Crystal, Space group, System, Theory, Remark, Result
a-InGaZnO (In:Ga:Zn = 2:1:1), -, "In atom (neighbours O at 2.09, 2.14, 2.17, 2.23, 2.26 and 2.33 Å; nearest metal In at 3.23 Å), defect-free, quenched sample 5", r2SCAN ΔSCF, not checked against measurements; a learned potential made the glass, core-level In 3d binding-energy shift (relative to its element's mean in the defect-free film) 0.10 eV
bare Pt(111), -, "one impact of a neutral 4 eV Xe atom, incident at 45° from the normal, on a line that passes 0.88 Å from Pt at the top and 1.29 Å from Pt at the top, slab at 0 K, at the moment of the greatest force on the projectile", r2SCAN, "not checked against measurements; one trajectory, not a mean", potential energy (relative to the slab at rest and the projectile far away) 1.90 eV
intermediate in the aqueous cleavage of the Si-O bond of Si(CH3)(OH)2-OSiH3 (a cluster model of a low-k organosilicate) by water (helped by NH4⁺), -, "3 further explicit waters, etchant at 1 mol/L, associative path; at this point: adduct", B3LYP-D4/C-PCM, -, Si-O distance (bond to the leaving group) 1.766 Å
the gas-phase ion-pair formation e⁻ + GeClI3 → GeI3⁺ + Cl⁻ + e⁻, -, -, PBE0-D3(BJ)//ωB97X-D3(BJ), not checked against measurements, thermochemical threshold energy at 0 K 7.54 eV
zinc-blende AlAs, F-43m, "As-site Bi, with the pure elements as reservoirs", HSE06, not converged with the cell's size; not checked against measurements, formation energy with Fermi level at valence band top (charge +1) 1.61 eV
clean Cu(111), -, "reaction Hf(MeCp)2Me(OMe) → Hf(MeCp)2(OMe)* + Me* (Hf(MeCp)2Me(OMe) = methoxo(methyl)bis(methylcyclopentadienyl)hafnium) at a full inhibitor layer of butanethiol (bound by BuSH → C4H9S* + ½ H2; 6.1 per nm²), less one molecule per cell,, 1.48 nm² cell, gas at 10 Pa", transition-state theory on rev-vdW-DF2//r2SCAN+rVV10, "not checked against measurements; a lower path may exist; a product has no bond to the surface, and might desorb; a surface atom is drawn up, over an unknown barrier; an unconfirmed saddle; with estimated vibrations", log10 of the reverse rate constant in s⁻¹ (250 °C) 0.2
added oxygen atom in amorphous W4N, -, "mean over cells, at the highest saddle of the easiest endless path", r2SCAN, a learned potential made the glass, distance from O to the nearest host atom 1.95 Å; coordination number of O 3.7
interstitial H in amorphous In-Ga oxide (In:Ga = 2:1), -, "180-atom sample no. 6, Fermi level at the conduction band minimum, against ½H2", DD-PBE0, a learned potential made the glass; not checked against measurements, "formation energy at the most stable site (charge +1) -0.93 eV; formation energy at the most stable site (charge -1, counting only the hydride at -1) 0.48 eV; formation energy at the most stable site (charge -1, as a hydroxyl beside two trapped electrons) -0.54 eV"
an isolated pair of neutral Hf and Ta atoms, -, "lowest electronic state found, spin-unrestricted", scalar-relativistic PBE0, unlike r2SCAN's, net number of unpaired spins (1.8 Å apart) 3
Hf0.5Zr0.5O2 (polar orthorhombic Pca2₁) doped with La on 6.25% of the cation sublattice and charge-balanced by vacancies on 1.56% of O sites, -, "(001) film at +3% biaxial strain, one quasi-random Hf15Zr15La2O63 cell", r2SCAN+rVV10, -, density 7.755 g/cm³; effective polar phonon frequency 261 cm-1
clean W(110), -, "one impact of a neutral 25 eV Ar atom, incident along the normal, on a line that passes 1.57 Å from W at the top and 1.69 Å from W at the top, slab at 0 K, at the moment of the greatest force on the projectile", PBEsol on r2SCAN geometries, "not checked against measurements; one trajectory, not a mean", potential energy (relative to the slab at rest and the projectile far away) 14.49 eV
amorphous GaZnO_x (Ga/Zn = 1/2), -, "Zn atom (bonded to 4 O; 3.51 Å from the defect) at an O vacancy (charge +2; the missing O was bonded to 2 Ga and 2 Zn; nearest metals Ga at 2.1 Å, Zn at 2.4 Å, Zn at 2.8 Å, Ga at 3.0 Å and Zn at 3.4 Å)", r2SCAN, such values missed their lab check; a learned potential made the glass; includes a lasting rearrangement of the glass, quadrupole coupling C_Q of ⁶⁷Zn 20.8 MHz; field-gradient asymmetry η 0.31
single gas-phase pair of neutral N and Kr atoms, -, "lowest electronic state found, the interaction energy over the bare nuclei's repulsion", scalar-relativistic r2SCAN, not checked against measurements, screening function (1.5 Å apart) 0.00213; screening function (1.6 Å apart) 0.00171; screening function (1.8 Å apart) 0.00136; screening function (2 Å apart) 0.00107; screening function (2.2 Å apart) 0.000623; screening function (2.4 Å apart) 0.000345
elementary step CH3CCHCCH2* → CH3CCH* + CH2C* on RhAl(110) with mixed Al/Rh termination, -, -, optB88-vdW//rev-vdW-DF2, "the same calculation in rev-vdW-DF2 missed its lab check; the barrier may be too low, as DFT didn't follow the whole path", activation barrier from the adsorbed reactant 1.26 eV
transition state of the gas-phase oxidative addition Ru(tmm)(CO)2 + CH3CH2I → Ru(C2H5)(tmm)I(CO)2, -, singlet path; tmm: trimethylenemethane, ωB97X-D3(BJ), -, C-I distance (breaking bond) 2.61 Å; C-I Mayer bond order (breaking bond) 0.53; Ru-C distance (forming bond) 2.70 Å; Ru-C Mayer bond order (forming bond) 0.34; Ru-I distance (forming bond) 2.75 Å; Ru-I Mayer bond order (forming bond) 0.60
single gas-phase pair of neutral Cl and I atoms, -, "lowest electronic state found, head-on collision, by centre-of-mass energy", scalar-relativistic r2SCAN, not checked against measurements, distance of closest approach (at 1000 eV) 0.592 Å; distance of closest approach (at 3000 eV) 0.3979 Å